Calculated properties

compound  space group  case  functional  50% thermal conductivity accumulation frequency [1/cm]  90% thermal conductivity accumulation frequency [1/cm]
Ta2Sb2S7  Imm2  at 300 K  r2SCAN+rVV10  35  100
Sr4PdO6  R-3c  at 300 K  r²SCAN  66  190
orthorhombic Cs3Fe2S4  Pnma, #62  at a temperature of 300 K  r2SCAN+rVV10  40  167
monoclinic Cu4MnSi2S7  C2, #5  at a temperature of 300 K  r²SCAN  33  59
SrAlH5  Pbcm  at 300 K  r²SCAN  62  232
orthorhombic Li2CuO2  Immm, #71  at a temperature of 600 K  r²SCAN  109  289
EuTaO4  C2/c  at 300 K  r²SCAN  65  284
sulvanite-type Cu3TaS4  -  at a temperature of 300 K  r²SCAN  38  71
tetragonal ordered CuIn0.5Ga0.5S2  I-42m, #121  at a temperature of 300 K  r²SCAN  39  69
rhombohedral CdAlBiTe  R3m, #160  at a temperature of 300 K  r2SCAN+rVV10  30  62
monoclinic ZrSe2  P21/m, #11  at a temperature of 600 K  r²SCAN  54  139
Ba2P7I  P21/m  at 300 K  r2SCAN+rVV10  39  83
tetragonal CoMnAlO4  P4122, #91  at a temperature of 600 K  r2SCAN+U  84  159
α′-AlH3  -  at a temperature of 600 K  r²SCAN  130  257
Y5Mo2O12  Pmn21  at 600 K  r2SCAN+U  62  195
orthorhombic Hg(OH)F  P212121, #19  at a temperature of 300 K  r²SCAN  38  112
Ba5CaTe6  C2/m  at 600 K  r2SCAN+rVV10  36  71
BaAu2GeSe2S2  C2  at 300 K  r2SCAN+rVV10  26  63
rhombohedral Cu3PtO6  R3, #146  at a temperature of 300 K  r²SCAN  69  169
monoclinic TaSe3  P21/m, #11  at a temperature of 300 K  r2SCAN+rVV10  38  107
tetragonal ordered MgSn0.5Ge0.5P2  I-4, #82  at a temperature of 600 K  r²SCAN  51  133
Sr3In2Ge3O12  Ia-3d  at 300 K  r²SCAN  47  148
Ba2Zn2As3  C2/m  at 300 K  r2SCAN+rVV10  36  96
trigonal MnAlIrO6  P-31c, #163  at a temperature of 600 K  r2SCAN+U  95  297
NaH  Fm-3m  at 300 K  r²SCAN  125  181
rhombohedral TlLuSe2  R-3m, #166  at a temperature of 600 K  r2SCAN+rVV10  38  145
hexagonal LuInO3  P63cm, #185  at a temperature of 600 K  r²SCAN  50  125
monoclinic Al3CrO6  Pc, #7  at a temperature of 600 K  r2SCAN+U  125  302
wurtzite InAs  P63mc  at 300 K  r2SCAN+rVV10  34  76
orthorhombic TbB3O6  Pbcn, #60  at a temperature of 600 K  r²SCAN  94  852
Heusler Co2MnSi  Fm-3m  at 300 K  r²SCAN  156  280
CuAu-I ordered In0.5Ga0.5As  -  at a temperature of 600 K  r2SCAN+rVV10  43  108